Calculated properties

| Crystal | Space group | Method | Density of states within about 0.4 eV of the Fermi energy [states/eV per atom] |
|---|---|---|---|
| Pd2Bi | Cmc21 | SOGGA | 0.353 |